First-principles data

Ru2Tl4OCl10 (I4/mmm, tetragonal) by HSE06 => calculated band gap 1.47 eV
Sn2MnSbSe5 (Cmc21, orthorhombic) by r2SCAN+rVV10 => largest spin moment within a sphere 3.76 μB, best other order less best altermagnet -32 meV per magnetic atom
Al20V2U (Fd-3m, cubic) by r2SCAN => field gradient Vzz (U) 0.00 ×10²¹ V/m², field gradient Vzz (V) -2.88 ×10²¹ V/m², field gradient's asymmetry (V) 0.00, quadrupole coupling size (V) 3.62 MHz, highest NQR line (V) 0.775 MHz
Li2(O2)Br2 (C2/m) by r2SCAN+rVV10 => calculated band gap 2.12 eV
ScPd6O8 (Fm-3m, cubic) by r2SCAN => permittivity at 633 nm (ε1) 13, permittivity at 633 nm (ε2) 4.1
La6InSi2 (Immm) by r2SCAN => formation energy -0.56 eV/atom
LaNiI (P-3m1) by r2SCAN+rVV10 shifted to the HSE06 gap => refractive index at long wavelengths 4.89, electronic permittivity 24.0, refractive index at 589 nm 2.48, birefringence at long wavelengths 2.292, birefringence at 589 nm 1.612, onset of direct absorption at 1 per μm 0.42 eV
WLiKF6 (C2/c, monoclinic) by r2SCAN+U => mean Bader basin volume (K) 20.4 Å³, mean Bader basin volume (Li) 3.0 Å³, mean Bader basin volume (W) 11.6 Å³, mean Bader basin volume (F) 16.3 Å³
CaSe2O5 (Pbcn, orthorhombic) by r2SCAN => mean Bader basin volume (Ca) 12.2 Å³, mean Bader basin volume (Se) 16.2 Å³, mean Bader basin volume (O) 17.2 Å³
C7H12O10SZn (Cc, monoclinic) by r2SCAN+rVV10 => electrons per atom (filled shells, Zn 3d) 10, band centre from the valence band top (filled shells, Zn 3d) -4.29 eV, electrons per atom (filled shells, H 1s) 0.4, band centre from the valence band top (filled shells, H 1s) -7.03 eV, electrons per atom (filled shells, C 2p) 2.7, band centre from the valence band top (filled shells, C 2p) -4.93 eV
ordered Cs0.75K0.25H (Cmmm, orthorhombic) by r2SCAN+rVV10 => energy above hull 22 meV/atom, cohesive energy 1.86 eV/atom, density 3.17 g/cm³
CuNi7Co4 (P-3m1, trigonal) by r2SCAN => nearest neighbours (Co–Co) 2.46 Å, nearest neighbours (Co–Ni) 2.46 Å, nearest neighbours (Cu–Cu) 2.46 Å, nearest neighbours (Ni–Ni) 2.46 Å
Ra2NCl (R-3m, rhombohedral) by r2SCAN+rVV10 => bulk over shear modulus 2.29, longitudinal sound speed 3.10 km/s, transverse sound speed 1.63 km/s, mean sound speed 1.82 km/s, Debye temperature 174 K, minimum lattice thermal conductivity 0.37 W/(m K)
C16H14CdN2O6 (C2/c) by r2SCAN+rVV10 => formation energy -0.38 eV/atom
Ba5As2O2 (Ima2, orthorhombic) by r2SCAN+rVV10 => electron mass (along a) 0.25 m_e, electron mass (along c) 0.45 m_e, electron mass (along b) 0.49 m_e
Ni4CuLa5Sr5O20 (P1, triclinic) by r2SCAN+U => mean Bader basin volume (Sr) 15.9 Å³, mean Bader basin volume (La) 17.8 Å³, mean Bader basin volume (Cu) 7.6 Å³, mean Bader basin volume (Ni) 7.2 Å³, mean Bader basin volume (O) 12.6 Å³